Computed values

Hf3TiO8 (space group Amm2) was studied in PBE (remark: doubtful), where its electron effective mass equals 1.51 m_e.

Zr3GeO8 (space group R-3m) was studied in PBEsol (remark: doubtful), where its electron effective mass equals 1.80 m_e.

Al$_4$Sb$_3$P (space group P$\bar{4}$3m, cubic) was studied in WC, where its electron effective mass equals 0.20 m_e.

Within PBE+rVV10L, Cd$_2$SSe (space group P$\bar{4}$m2, tetragonal) (under biaxial strain of -1.2% in the (001) plane) is found to have an electron effective mass of 0.08 m_e.

Within PBE+D3(BJ), MoCrS$_4$ (space group P$\bar{6}$m2, hexagonal) (under biaxial strain of -1.2% in the (0001) plane) is found to have an electron effective mass of 1.27 m_e.

B2NP (space group P-6m2) was studied in r2SCAN+D3(BJ), where its electron effective mass equals 0.12 m_e.

KNaMnF$_4$ (space group I4mm, tetragonal) was studied in PBEsol, where its electron effective mass equals 0.56 m_e.

Within r2SCAN+rVV10, CuTaO$_3$ (space group Cmcm, orthorhombic) (remark: doubtful: it relaxed to a cell whose proportions differ from the given one's by over 8%) is found to have an electron effective mass of 1.66 m_e.